AlTaO4 (I41md), -1.5% biaxial strain in the (001) plane by DFT (PBE) -> average electron effective mass 1.31 mₑ
ordered Zn0.5Cd0.5SnO3 (R3, #146) by DFT (PBE) -> average electron effective mass 0.18 mₑ
Na3NbO8 (I-42m) by DFT (PBEsol) -> average electron effective mass 2.21 mₑ
TlGaTeSe (Amm2, #38) by DFT (PBE) -> average electron effective mass 0.43 mₑ
Pb2SnHfS6 (Amm2, #38), in the unit cell of Pb2SnTiS6 by r2SCAN meta-GGA -> average electron effective mass 0.88 mₑ
ordered GeS0.25Se0.75 (Pm, #6), at a pressure of 2 GPa by DFT-LDA -> average electron effective mass 0.19 mₑ
LiAsO3 (R-3c), +1.5% biaxial strain in the (0001) plane, other dimensions held by GLLB-SC -> average electron effective mass 0.57 mₑ
Pb3Sn2Se2Te3 (I4mm, #107), ε_[110] = +3%, uniaxial by DFT (PBE) (remark: doubtful: the gap is so narrow that the bands may be inverted) -> average electron effective mass 0.33 mₑ